Computed values

| Compound | Symmetry | Method | Average volume per atom [Å3/atom] |
|---|---|---|---|
| GaAl2Sb3 | Imm2, no. 44 | PBEsol | 28.9 |